Calculated properties

SrMg3(CO3)4 (space group R32), at 300 K by DFT-r2SCAN -> κph ∥ a 4.0 W m-1 K-1, phonon thermal conductivity along b 4.0 W m-1 K-1, c-axis lattice thermal conductivity 4.0 W m-1 K-1
O-form phosphorus pentoxide, for T = 300 K by DFT-r2SCAN -> lattice heat conductivity 4.8 W m-1 K-1, lattice thermal conductivity κl in the absence of isotopic disorder 4.8 W m-1 K-1, lattice thermal conductivity including grain-boundary scattering (100 nm grains) 3.9 W m-1 K-1, thermal diffusivity of the lattice 2.5 mm²/s, heat-capacity-weighted mean anharmonic linewidth relative to frequency (%) 1.3
K3Tb(PO4)2 (space group P21/m, no. 11), for T = 300 K by DFT-r2SCAN -> phonon thermal conductivity along b 1.7 W m-1 K-1
K2CN2 (potassium cyanamide) (space group C2/m, no. 12), for T = 300 K by DFT-r2SCAN -> lattice heat conductivity 3.4 W m-1 K-1, lattice thermal conductivity κl in the absence of isotopic disorder 3.4 W m-1 K-1, lattice thermal conductivity including grain-boundary scattering (100 nm grains) 2.9 W m-1 K-1, thermal diffusivity of the lattice 1.9 mm²/s, heat-capacity-weighted mean anharmonic linewidth relative to frequency (%) 3.1
GeSi2O6 (space group C2/c, no. 15), for T = 300 K by DFT-r2SCAN -> lattice heat conductivity 5.8 W m-1 K-1, lattice thermal conductivity κl in the absence of isotopic disorder 5.8 W m-1 K-1, lattice thermal conductivity including grain-boundary scattering (100 nm grains) 4.7 W m-1 K-1, thermal diffusivity of the lattice 3.1 mm²/s, heat-capacity-weighted mean anharmonic linewidth relative to frequency (%) 1.8
BaHf(PO4)2 (space group P-3, no. 147), for T = 300 K by DFT-r2SCAN -> lattice heat conductivity 1.5 W m-1 K-1, lattice thermal conductivity κl in the absence of isotopic disorder 1.5 W m-1 K-1, lattice thermal conductivity including grain-boundary scattering (100 nm grains) 1.4 W m-1 K-1, heat-capacity-weighted mean anharmonic linewidth relative to frequency (%) 3.9
Li2CuP2O7 (lithium copper pyrophosphate) (space group C2/c, no. 15), for T = 300 K by DFT-r2SCAN -> κph ∥ a 4.3 W m-1 K-1, phonon thermal conductivity along b 4.1 W m-1 K-1, c-axis lattice thermal conductivity 3.8 W m-1 K-1
Mn2Fe(PO4)3 (space group C2/c, no. 15), for T = 300 K by r²SCAN+U -> κph ∥ a 1.8 W m-1 K-1